First-principles data

| Formula | Symmetry | System | Method | Calculated widest gap near the Fermi level [eV] | Calculated gap between filled and empty levels [eV] | Net spin moment of the cell [μB] | Largest spin moment on one atom [μB] |
|---|---|---|---|---|---|---|---|
| LuGa2AlO6 | R3, No. 146 | zinc substitutional on aluminum, 1 in every 4 substituted | HSEsol | 4.351 | 0.000 | 1 | 0.127 |